Simulation summary

Calculations on an interstitial Ca atom in melt-quenched amorphous O₀.₆La₀.₄ (averaged over sites, Fermi level at the valence band maximum, referenced to fcc Ca) with DFT-r2SCAN (remark: the same calculation in HSE06 failed its lab check; a learned potential made the glass) yield a formation energy for q = +2 of -5.86 eV, a formation energy for q = +1 of -2.62 eV and a formation energy for q = 0 of 0.89 eV.